When a neutral niobium-on-aluminum antisite defect in TiNbCo<sub>5</sub>Al (P4/mmm) (32-atom cell, μ<sub>i</sub> = μ<sub>i</sub>(pure element)) is calculated with r²SCAN, the E<sub>f</sub> is 2.2 eV. We ran GGA-PBEsol on InGa<sub>6</sub>P<sub>7</sub> (R3) and found that its ε(0) is 13. When a sheet of H3OBr (R3m) (2 layers) is calculated with HSE06+D3 (remark: doubtful), the E<sub>vac</sub> − E<sub>CBM</sub> is 2.7 eV. When the (10-10) surface of rhombohedral Ni3Se2 (R32) (8.6 Å film) is calculated with r2SCAN+rVV10, the density of electronic states g(E) within roughly 0.2 eV on either side of the Fermi level is 0.594 states/eV per atom. When a nitrogen-on-carbon substitution (next to 6 Ti) in Ta<sub>2</sub>Ti<sub>3</sub>C<sub>5</sub> (R-3m) (1 out of 20) is calculated with HSE, the density of electronic states g(E) within roughly 0.4 eV on either side of the Fermi level is 0.205 states/eV per atom. We ran r²SCAN on Mg<sub>5</sub>Pd<sub>6</sub>Sn (P2/m) and found that its density of electronic states g(E) within roughly 0.4 eV on either side of the Fermi level is 0.364 states/eV per atom. When a neutral Sn vacancy (5-fold site) in Ba2Ag4InSn3 (P-4m2) (30-atom cell) is calculated with HSEsol, the density of electronic states g(E) within roughly 0.4 eV on either side of the Fermi level is 0.440 states/eV per atom. We ran rVV10 on Sb substituting for Mo in MoVS2Se2 (P-6m2) (1 in 4) and found that its density of electronic states g(E) within roughly 0.4 eV on either side of the Fermi level is 0.557 states/eV per atom, its spin polarization ratio near the Fermi energy is -19.72 % and its maximum local spin moment is 0.741 Bohr magnetons. We ran LDA on a phosphorus-on-arsenic substitution (site 1 of 2) in K<sub>2</sub>Mo<sub>3</sub>As<sub>3</sub> (P-6m2) (1 out of 12) and found that its density of electronic states g(E) within roughly 0.4 eV on either side of the Fermi level is 0.524 states/eV per atom. When the (001) surface of CaMn4Ge6 (I-42m) (13.1 Å film) is calculated with vdW-DF-C09, the work function φ is 4.9 eV. We ran PET-OMat-S (machine-learned potential) on Sr<sub>3</sub>Au<sub>6</sub>Zn<sub>3</sub>Al<sub>2</sub>Ga (F222) and found that its speed of sound (shear waves, polycrystal) is 1.254 km s⁻¹ and its Debye temperature (elastic) is 150.5 K. When BaIrRhB<sub>2</sub> (I-4m2) is calculated with HSE, the density of electronic states g(E) within roughly 0.4 eV on either side of the Fermi level is 0.164 states/eV per atom. We ran GGA-PBEsol on Hf5Ga (Cmmm) and found that its E<sub>form</sub> is -0.2 eV/atom. When the (11-20) surface plane of CsY<sub>2</sub>TlSe<sub>4</sub> (P-6m2) (film thickness 4.1 Å) is calculated with GGA-PBEsol, the E<sub>vac</sub> − E<sub>CBM</sub> is 2.8 eV. We ran r2SCAN+D4 on the (010) surface of In2AlF6 (C2/m) (14.5 Å film) (remark: doubtful) and found that its work function φ is 5.6 eV. We ran r²SCAN on an yttrium-on-strontium substitution in SrPt<sub>4</sub>P<sub>6</sub> (C2/c) (1 out of 4) and found that its a-axis length is 8.270 angstrom, its cell length b is 8.024 angstrom, its c lattice constant is 11.49 angstrom, its mean distance between the dopant and its 6 nearest neighbours is 2.871 angstrom and its volume change per atom is -0.338 %. When N substituting for S (site 1 of 3) in Ta4MoS3Se7 (Cm) (1 in 9) is calculated with r2SCAN+D3(BJ), the density of electronic states g(E) within roughly 0.4 eV on either side of the Fermi level is 0.473 states/eV per atom. When Ti<sub>2</sub>Sn<sub>3</sub>SSe<sub>9</sub> (Cm) is calculated with HSE06+D3(BJ), the density of electronic states g(E) within roughly 0.4 eV on either side of the Fermi level is 0.208 states/eV per atom. We ran GGA-PBEsol on Zr substituting for Sc in ScRhAu2 (I4/mmm) (1 in 9) and found that its substitution energy E<sub>sub</sub> is -0.2 eV. When a platinum-on-ruthenium substitution in BaRuIn<sub>3</sub> (R-3m) (1 out of 7) is calculated with SevenNet-l3i5 (machine-learned potential), the substitution energy E<sub>sub</sub> is -1.0 eV. When the (100) surface plane of TiGeO<sub>4</sub> (I-4m2) (film thickness 7.4 Å) is calculated with rigid-ion Morse (force field), the surface formation energy is 1.7 J/m^2. When an aluminum-on-cobalt substitution in YCoSn (Pnma) (1 out of 8) is calculated with r²SCAN, the substitution energy E<sub>sub</sub> is -0.1 eV. When a zirconium-on-cadmium substitution in wurtzite CdS (P6<sub>3</sub>mc) (1 out of 18) is calculated with SCAN+rVV10 (remark: doubtful: it includes the strain energy of another functional's geometry), the substitution energy E<sub>sub</sub> is 0.0 eV. When ordered MgSe<sub>0.5</sub>S<sub>0.5</sub> (P4/mmm) is calculated with GGA-PBEsol, the atomic volume is 19 Å³/atom. We ran HSEsol on Mg<sub>5</sub>PdAl (P4/mmm) and found that its density of electronic states g(E) within roughly 0.4 eV on either side of the Fermi level is 0.303 states/eV per atom. We ran B1WC on Ag<sub>2</sub>CdGeTe<sub>4</sub> (I-4) and found that its calculated electronic gap between occupied and empty levels is 0.734 eV. When the (11-20) surface plane of Nb<sub>3</sub>VGa<sub>2</sub>C<sub>2</sub> (P3m1) (film thickness 4.6 Å) is calculated with HSE (remark: doubtful: it includes the strain energy of another functional's geometry), the surface formation energy is 2.5 J/m^2. We ran r²SCAN on a neutral V vacancy in VAu3 (I4/mmm) (32-atom cell) and found that its density of electronic states g(E) within roughly 0.4 eV on either side of the Fermi level is 0.628 states/eV per atom, its spin polarization ratio near the Fermi energy is 4.45 %, its net spin magnetisation per cell is 2.76 Bohr magnetons and its maximum local spin moment is 2.571 Bohr magnetons. We ran vdW-DF-C09 on Zn<sub>3</sub>Mo<sub>2</sub>O<sub>9</sub> (P2<sub>1</sub>/m) and found that its calculated largest energy gap near the Fermi level is 3.057 eV and its calculated electronic gap between occupied and empty levels is 3.057 eV. We ran r²SCAN on the (100) surface plane of ordered Ta<sub>0.875</sub>Nb<sub>0.125</sub> (I4/mmm) (film thickness 4.6 Å) and found that its work function φ is 4.6 eV. We ran HISS on P substituting for Se in Sc5Se4 (I4/m) (1 in 12) and found that its density of electronic states g(E) within roughly 0.4 eV on either side of the Fermi level is 0.608 states/eV per atom. When neutral interstitial platinum in BaPt<sub>4</sub>Pd<sub>8</sub> (C2/m) (26-atom cell, μ<sub>i</sub> = μ<sub>i</sub>(pure element)) is calculated with r2SCAN+D3(BJ)-ATM, the E<sub>f</sub> is 1.9 eV.